[r2SCAN] tetragonal Y2Pd4CuSb3 (P-4m2): density of states at the Fermi energy = 0.46 per eV per atom
[r2SCAN] monoclinic Sc2Ta3Ge4 (P21/c): density of states at the Fermi energy = 0.39 per eV per atom